At the HSE06 level, NbRh (space group P4/mmm, no. 123) (under +1.2% shear between [100] and [001]) (remark: without LO-TO splitting) shows a top optical phonon of 224 cm⁻¹.